DFT results

Formula & Space group & Theory & Result \\
\hline
Sn2Ge3 & Imm2 & r2SCAN+rVV10 & E_form 0.06 eV per atom \\
BaPbSe2 & R-3m, rhombohedral & optB88-vdW & average volume per atom 33.5 Å³ per atom \\